According to HSE06, Hf₀.₅Zr₀.₅O₂:Zn,W (6.25 and 6.25 cat%, respectively) in the monoclinic P21/c phase (cell and ions relaxed to zero stress, single Hf₁₄Zr₁₄Zn₂W₂O₆₄ SQS cell) (remark: not checked against measurements) has a shortest lattice parameter of the pseudocubic cell of 5.125 Å, a second-longest pseudocubic lattice parameter of 5.164 Å and a longest cell edge in the pseudocubic setting of 5.303 Å.

At the LDA level, (Y, Gd)-codoped ZrO₂ in the antipolar Pbca structure (3.12% and 3.12% cation substitution, respectively, with compensating vacancies at 1.56% of O sites) (cell and ions relaxed to zero stress, single Zr₃₀YGdO₆₃ SQS cell) (remark: not checked against measurements) shows a shortest lattice parameter of the pseudocubic cell of 5.004 Å, a second-longest pseudocubic lattice parameter of 5.060 Å and a longest cell edge in the pseudocubic setting of 5.222 Å.

At the LDA level, Hf₀.₅Zr₀.₅O₂:Sr (Pca2₁, 3.12% cation-site substitution, 1.56% of O sites vacant for charge balance) (epitaxial constraint: polar phase (001), biaxial strain +1%, orientation of lowest energy for this phase, 1 SQS, Zr₁₆Hf₁₅SrO₆₃) (remark: not checked against measurements) shows a shortest lattice parameter of the pseudocubic cell of 4.977 Å, a second-longest pseudocubic lattice parameter of 5.053 Å and a longest cell edge in the pseudocubic setting of 5.259 Å.

According to LDA, Hf₀.₅Zr₀.₅O₂:Y,P (6.25 and 6.25 cat%, respectively) in the monoclinic P21/c phase (cell and ions relaxed to zero stress, single Hf₁₄Zr₁₄Y₂P₂O₆₄ SQS cell) (remark: not checked against measurements) has a shortest lattice parameter of the pseudocubic cell of 5.112 Å, a second-longest pseudocubic lattice parameter of 5.136 Å and a longest cell edge in the pseudocubic setting of 5.304 Å.

According to PBEsol, the antipolar Pbca phase of HfO₂ with Y and Mo substituted on 6.25% and 3.12% of the cation sites, respectively (cell and ions relaxed to zero stress, single Hf₂₉Y₂MoO₆₄ SQS cell) (remark: not checked against measurements) has a shortest lattice parameter of the pseudocubic cell of 5.005 Å, a second-longest pseudocubic lattice parameter of 5.060 Å and a longest cell edge in the pseudocubic setting of 5.226 Å.

At the r2SCAN+rVV10 level, P42/nmc tetragonal HfO₂, K on 6.25% of cation sites, compensating O vacancies on 4.69% of O sites (cell and ions relaxed to zero stress, single Hf₃₀K₂O₆₁ SQS cell) (remark: not checked against measurements; the tetragonal cell is distorted, and is tetragonal only on average) shows a shortest lattice parameter of the pseudocubic cell of 5.096 Å, a second-longest pseudocubic lattice parameter of 5.100 Å and a longest cell edge in the pseudocubic setting of 5.141 Å.

According to LDA, ZrO₂ in the polar orthorhombic Pca2_1 phase (film constrained in plane to the (101) net of the polar phase, biaxially strained by -3%, in its own energetically favored orientation) (remark: not checked against measurements) has a shortest lattice parameter of the pseudocubic cell of 4.866 Å, a second-longest pseudocubic lattice parameter of 5.020 Å and a longest cell edge in the pseudocubic setting of 5.218 Å.

According to PBEsol, O-deficient, Eu-doped monoclinic Hf₀.₅Zr₀.₅O₂ (P21/c), 12.5% of cation sites holding Eu and 3.12% of O sites empty for charge neutrality (cell and ions relaxed to zero stress, single Hf₁₄Zr₁₄Eu₄O₆₂ SQS cell) (remark: not checked against measurements) has a shortest lattice parameter of the pseudocubic cell of 5.168 Å, a second-longest pseudocubic lattice parameter of 5.224 Å and a longest cell edge in the pseudocubic setting of 5.319 Å.

At the PBEsol level, antipolar orthorhombic (Pbca) Hf0.5Zr0.5O2 with Sc on 3.12% of the cation sites and F on 1.56% of the anion sites (stress-free, one quasi-random Zr16Hf15ScO63F cell) (remark: not checked against measurements) shows a shortest lattice parameter of the pseudocubic cell of 5.007 Å, a second-longest pseudocubic lattice parameter of 5.062 Å and a longest cell edge in the pseudocubic setting of 5.232 Å.

At the PBEsol level, tetragonal (P42/nmc) Hf0.75Zr0.25O2 with Ti on 3.12% of the cation sites (stress-free, one quasi-random Hf23Zr8TiO64 cell) (remark: not checked against measurements) shows a shortest lattice parameter of the pseudocubic cell of 5.047 Å, a second-longest pseudocubic lattice parameter of 5.047 Å and a longest cell edge in the pseudocubic setting of 5.170 Å.

According to r²SCAN, antipolar o-ZrO₂ (Pbca) with 6.25% Ba cation substitution compensated by 3.12% vacancies on the O sublattice (epitaxial constraint: polar phase (001), biaxial strain 0%, orientation of lowest energy for this phase, 1 SQS, Zr₃₀Ba₂O₆₂) (remark: not checked against measurements) has a shortest lattice parameter of the pseudocubic cell of 5.072 Å, a second-longest pseudocubic lattice parameter of 5.160 Å and a longest cell edge in the pseudocubic setting of 5.331 Å.

According to r²SCAN, HfO₂:Gd (Pca2₁, 12.5% cation-site substitution, 3.12% of O sites vacant for charge balance) (epitaxial constraint: polar phase (001), biaxial strain -2%, orientation of lowest energy for this phase, 1 SQS, Hf₂₈Gd₄O₆₂) (remark: not checked against measurements) has a shortest lattice parameter of the pseudocubic cell of 4.976 Å, a second-longest pseudocubic lattice parameter of 5.168 Å and a longest cell edge in the pseudocubic setting of 5.310 Å.